rev-vdW-DF2 predicts that the band of the antisymmetric Hf-O stretch of O bonded to three Hf (mixed with the skeletal bend at Hf bonded to seven O; the 3rd highest in wavenumber of 3 such; one mode per cell) at the reacting site after the step O-H* + HfCl4 → O-HfCl3* + HCl on hydroxylated (001) surface of monoclinic HfO2 with 7.6 bridging OH groups per nm² (supercell cross-section 1.1 nm²) (remark: the product may have lower forms) has an average length of the stretching bonds of 2.100 Å. r2SCAN+rVV10 gives the band of the Al-O stretch of OH bonded to two Al (mixed with the motion of the slab's own bonds; 3 modes per cell) at the reacting site after the step O-H* + HfCl4 → O-HfCl3* + HCl on hydroxyl-terminated α-Al2O3(0001) (15.3 μ-OH/nm²) (supercell cross-section 1.4 nm²) (remark: the product may have lower forms) an average length of the stretching bonds of 1.800 Å and a longitudinal interatomic force constant (Cartesian IFC) of the bond of 12.0 eV/Å². rev-vdW-DF2 gives the band of the Si-H stretch of SiH bonded to three Si (one mode per cell) at the reacting site before the step SiH2Cl* → SiH* + HCl(g) (at two bonded surface atoms (Ge-SiH2Cl and Ge-H)) on otherwise H-covered Si(110) (1.3 nm² cell) an average length of the stretching bonds of 1.510 Å. r2SCAN+rVV10 predicts that the band of the O-H stretch of hydrogen-bonded OH bonded to Hf and Si (one mode per cell) at the reacting site after the step O-H* + HfCl4 → O-HfCl3* + HCl on alpha-cristobalite SiO2 (101) surface carrying 4.9 × 10¹⁴ single silanols/cm² (supercell cross-section 1.6 nm²) (remark: the product may have lower forms) has an average length of the stretching bonds of 0.978 Å, a longitudinal interatomic force constant (Cartesian IFC) of the bond of 42.9 eV/Å² and a length of the H···O hydrogen bond of 2.15 Å. r2SCAN+rVV10 predicts that the band of the symmetric N-C stretch of CH3 bonded to N (mixed with the rock of CH3 bonded to N; 3 modes per cell) at the reacting site after the step N-H* + Hf(NMe2)4 → N-Hf(NMe2)3* + HNMe2 on (0001) surface of β-Si3N4 bearing 6.0 NH2 and 6.0 NH per square nanometer (supercell cross-section 1.5 nm²) (remark: the product may have lower forms) has an average length of the stretching bonds of 1.449 Å, a longitudinal interatomic force constant (Cartesian IFC) of the bond of 19.8 eV/Å² and a proportion of the band due to the named motion of 48 %. rev-vdW-DF2 gives the band of the N-C stretch of CH3 bonded to N (mixed with the C-C stretch of CH3 bonded to C; the 2nd highest in wavenumber of 3 such; one mode per cell) at the reacting site after the step N-H* + Hf(NEtMe)4 → N-Hf(NEtMe)3* + HNEtMe on NH2/H-terminated AlN(10-10) (one NH2 on each surface Al, one H on each surface N) (supercell cross-section 0.9 nm²) (remark: the product may have lower forms) an average length of the stretching bonds of 1.457 Å. GGA-PBEsol predicts that the band of the antisymmetric Si-H stretch of SiH3 bonded to Si (one mode per cell) at the reacting site after the step SiH4(g) → SiH3* + H* (at the two atoms of one dimer (bare Si and bare Si)) on clean Si0.75Ge0.25(001)-2×1 (2.4 nm² cell) (remark: the product may have lower forms) has an average length of the stretching bonds of 1.499 Å. rev-vdW-DF2 gives the band of the S-H stretch of SH bonded to Zn (the lower in wavenumber of 2 such; one mode per cell) on zinc-blende ZnS(110) with 1 ML of H2S (one per surface Zn), one-third dissociated into SH and H (supercell cross-section 1.2 nm²) an average length of the stretching bonds of 1.364 Å.